Calculated properties

TlInCl4 [I41/amd]
functional: r2SCAN+rVV10
electric field gradient Vzz at Cl: 16.6 ×10²¹ V/m²
η of the EFG at Cl: 0.18
magnitude of the Cl quadrupole coupling constant: 32.7 MHz
maximum chlorine nuclear quadrupole resonance (NQR) frequency: 16.4 MHz

Pt8Cu2Sb [C2/m]
functional: DFT (r2SCAN)
electric field gradient Vzz at Cu: -0.94 ×10²¹ V/m²
η of the EFG at Cu: 0.97
magnitude of the Cu quadrupole coupling constant: 5.02 MHz
maximum copper nuclear quadrupole resonance (NQR) frequency: 2.87 MHz
electric field gradient Vzz at Sb: -7.42 ×10²¹ V/m²
η of the EFG at Sb: 0.51

Ni4Cu3Sn [Pmma]
functional: DFT (r2SCAN)
electric field gradient Vzz at Sn: -4.12 ×10²¹ V/m²
η of the EFG at Sn: 0.10

C10H17NO5S [P-1]
functional: r2SCAN+rVV10
electric field gradient Vzz at N: -10.7 ×10²¹ V/m²
η of the EFG at N: 0.39
magnitude of the N quadrupole coupling constant: 5.28 MHz
maximum nitrogen nuclear quadrupole resonance (NQR) frequency: 4.47 MHz
electric field gradient Vzz at S: 6.36 ×10²¹ V/m²
η of the EFG at S: 0.82

K2Y2HfSe6 [C2/m]
functional: r2SCAN+rVV10
electric field gradient Vzz at K: -1.46 ×10²¹ V/m²
η of the EFG at K: 0.17
magnitude of the K quadrupole coupling constant: 2.12 MHz
maximum potassium nuclear quadrupole resonance (NQR) frequency: 1.07 MHz
electric field gradient Vzz at Y: 1.00 ×10²¹ V/m²
η of the EFG at Y: 0.27

TlBaNbSe4 [P2_1/m]
functional: r2SCAN+rVV10
electric field gradient Vzz at Tl: -2.02 ×10²¹ V/m²
η of the EFG at Tl: 0.44
electric field gradient Vzz at Ba: -4.98 ×10²¹ V/m²
η of the EFG at Ba: 0.92
magnitude of the Ba quadrupole coupling constant: 28.4 MHz
maximum barium nuclear quadrupole resonance (NQR) frequency: 16.1 MHz

Sr5AgAu [P2_1/m]
functional: DFT (r2SCAN)
electric field gradient Vzz at Ag: -4.52 ×10²¹ V/m²
η of the EFG at Ag: 0.16

BaMgP2O7 (barium magnesium diphosphate) [P2_1/c]
functional: DFT (r2SCAN)
electric field gradient Vzz at Ba: 11.3 ×10²¹ V/m²
η of the EFG at Ba: 0.65
magnitude of the Ba quadrupole coupling constant: 64.3 MHz
maximum barium nuclear quadrupole resonance (NQR) frequency: 34.3 MHz
electric field gradient Vzz at Mg: 1.09 ×10²¹ V/m²
η of the EFG at Mg: 0.93